Computed values

Task: estimate the HSE06 with spin–orbit coupling result for the InP0.75Sb0.25/InAs heterojunction, coherently strained to (001)-oriented InAs.
Answer: CBM of the second layer relative to the first layer -0.388 eV, VBM of the first layer relative to the second layer 0.038 eV, calculated band gap of the first layer 0.650 eV and calculated band gap of the second layer 0.300 eV

Task: estimate the r²SCAN result for F in an interstitial site at the interface between NiGe(010) and the Ge(001) substrate (1.55×10¹⁴ per cm²) (remark: another sort of site lies lower; a lone dopant may differ; an idealized interface; this method failed its lab check).
Answer: interstitial site energy in the bulk-like region of Ge, referenced to the main interfacial site 0.83 eV, interfacial interstitial energy relative to the main interface site 0.00 eV, relative energy E_rel at the germanium site in the 1st atomic plane of NiGe (main interface site taken as zero) -0.82 eV, ΔE (interstitial in NiGe interior minus main interface site) 2.07 eV and energy at the Ni site in bulk NiGe relative to the main interface site 1.29 eV